Computed values

Calculations on the reaction Mo(CO)3* → Mo(CO)2* + CO* on Si-terminated Mo5Si3(110) with harmonic transition-state theory on r2SCAN+rVV10//rev-vdW-DF2 (remark: the same calculation in rev-vdW-DF2 missed its lab check on barriers; the saddle has no imaginary mode on a rigid slab; the barrier may be too low, as DFT didn't follow the whole path) yield a log10 k_fwd (s⁻¹) at 200 °C of -5.4, a log10 k_fwd (s⁻¹) at 300 °C of -2.1, a log10 k_fwd (s⁻¹) at 400 °C of 0.2 and a 300 °C reverse rate constant per site at unit coverages, log10(k/s⁻¹) of -3.1.

Calculations on the gas-phase reaction Ru(dmpd)2 + C6H5OH → Ru(OC6H5)(dmpd) + Hdmpd (second reactant: a molecular model of a phenolic hydroxyl; surface modeled: an oxidised carbon mask, or a resist; Hdmpd: 2,4-dimethyl-1,3-pentadiene, dmpd: 2,4-dimethylpentadienyl) with transition-state theory with Eckart tunneling on PBE0-D3(BJ)//ωB97X-D3(BJ) (remark: not checked against measurements; part of the path wasn't followed, so the barrier may be higher) yield a log₁₀ of the second-order rate constant (cm³ molecule⁻¹ s⁻¹) in the infinite-pressure limit at 100 °C of -24.0, a log₁₀ of the second-order rate constant (cm³ molecule⁻¹ s⁻¹) in the infinite-pressure limit at 200 °C of -21.9, a log₁₀ of the second-order rate constant (cm³ molecule⁻¹ s⁻¹) in the infinite-pressure limit at 300 °C of -20.9 and a log₁₀ of the second-order rate constant (cm³ molecule⁻¹ s⁻¹) in the infinite-pressure limit at 400 °C of -20.1.

Calculations on the reaction HCOOH* → CHOH* + O* on Ir(111) precovered with 1.9 acac per nm² (1.61 nm² cell, acac: acetylacetonate) with r2SCAN+rVV10//rev-vdW-DF2 (remark: the same calculation in rev-vdW-DF2 missed its lab check on clean surfaces' barriers; any barrier to entering the layer is left out) yield a transition-state level on the energy profile, with the gas-phase reactant as zero of 0.01 eV.

With r²SCAN, we obtain for Co-for-Al substitution at the coincidence-site-lattice interface of θ-CuAl2(001) (Al-terminated) and TiN(001) (lowest-energy site, one solute atom per 0.72 nm², 1:4 surface unit cell match, twist angle 0°, TiN strain 0.3% and 0.3%) (remark: an idealized interface, with no sites tried inside the TiN) a minimum Co-N distance from the solute of 1.85 Å, an atoms-in-molecules (AIM) charge of the Co solute atom of -1.08 e, a Hirshfeld-partitioned magnetic moment of solute Co of 0.00 Bohr magnetons and a V_Voronoi of the Co solute of 12.4 Å3.

With r2SCAN ΔSCF on r2SCAN+rVV10 geometries, we obtain for an O atom (bonded to Ru; one of 2 alike) of intact adsorbed RuO4 on hydroxylated m-HfO2(-111) with 2.3 terminal OH, 2.3 bridging OH and 2.3 H2O per nm² (coverage 0.76 × 10¹⁴ cm⁻²) (remark: its lab check passed, but had no case like this; a bond of the surface opens; less sure, as electrons probably drifted into a level that the hole pulls down) an O 1s core-level binding energy (CLBE, from the surface's pre-adsorption vacuum level, aligned to one measured peak) of 536.00 eV, an O 1s binding energy shift relative to the substrate peak of 1.27 eV and an O 1s XPS shift due to final-state effects, measured from the substrate's own peak of -1.28 eV.

With r²SCAN, we obtain for an O atom (bonded to 1 In and 2 Ga; 3.61 Å from the defect) at interstitial H (charge +1; as a hydroxyl; nearest metals Zn at 2.2 Å, Zn at 2.4 Å, In at 2.6 Å, Zn at 2.6 Å and Ga at 2.9 Å) in non-crystalline In–Ga–Zn oxide with [In]:[Ga]:[Zn] = 1:3:2 (remark: not checked against measurements; a learned potential made the glass; without the cell's charged background, about 0.2 eV higher per unit of positive charge; with the core hole its sign may differ) an O 1s BE shift (initial state only) vs. mean O BE of the defect-free film of -0.10 eV and an initial-state O 1s core-level binding energy shift relative to the same atom in the defect-free structure of -0.08 eV.

With LDA on r2SCAN+rVV10 geometries, we obtain for an unsupported (101) nanosheet comprising 8 cationic layers of t-ZrO2 (P42/nmc) (indexed with a = 3.6 Å, b = 3.6 Å, c = 5.2 Å, 4 × (O → 2 F) per 45 Å² surface cell on each side) (remark: not checked against measurements; it may have no barrier to the lower form; only metastable) an absolute vacuum-level difference between the two surfaces of 0.78 eV.

With r2SCAN+rVV10, we obtain for a neutral P atom on As's site in clean InAs(111)B-2×2 (1.92 nm² cell) (remark: this method missed its lab check) a segregation energy to the adatom position, referenced to the fifth layer (negative if favorable) of 0.14 eV, a segregation energy from the fifth atomic layer to a top-layer site that bears an adatom (negative if favourable) of 0.02 eV, a segregation energy to a threefold site of the outermost atomic layer from the fifth (negative values favor segregation) of 0.17 eV and a segregation energy, E(atomic layer 3) − E(atomic layer 5) of -0.07 eV.